r²SCAN run on hexagonal AuCuCa (#187) finished: mean atoms-in-molecules (AIM) basin volume for Ca = 13.8 Å3, mean atoms-in-molecules (AIM) basin volume for Cu = 19.6 Å3, mean atoms-in-molecules (AIM) basin volume for Au = 29.6 Å3
r²SCAN run on tetragonal AlHf₄P (#97) finished: absorption cross section per unit volume of a small sphere in water from 400 to 700 nm = 14 μm²/μm³, absorption cross section per unit volume of a small sphere in water from 700 to 1350 nm = 5.2 μm²/μm³
r2SCAN+rVV10 run on tetragonal Bi₄Sr₁₀O₃ (#139) finished: ρλ product along the least favorable axis = 201 ×10⁻¹⁶ Ω m²
r²SCAN run on monoclinic RhCa₃Sr (#6) finished: magnetic moment per atom = 0.05 μB/atom